Simulation summary

La4AlBiTe2 in P4/mmm was studied in r²SCAN, where its density equals 6.25 g/cm³, its energy above competing phases equals 63 meV/atom, its cohesive energy equals 4.58 eV/atom and its states at Fermi level equals 0.45 per eV per atom.